First-principles data

1. TiFe4In (space group F-43m, #216): MACE-MPA-0 (machine-learned potential) longitudinal speed of sound in a polycrystal 5.543 km/s, transverse speed of sound in a polycrystal 3.028 km/s, elastic Debye temperature 420.9 K
2. NaSrHgBi (space group F-43m, #216), -4.5% biaxial strain in (001), no Poisson relaxation: PBEsol+D3(BJ) theoretical band gap 0.20 eV
3. Ca2Pt2Li (space group Immm, #71): HISS+SOC density of states within about 0.2 eV of the Fermi level 0.272 states/eV per atom
4. orthorhombic-I ZrO2 (space group Pbca, #61), (001) biaxial strain, ε = -0.8%: rigid-ion Morse (force field) energy relative to the unstrained cell 2.318 meV/atom, mean in-plane stress, positive in tension -4.095 GPa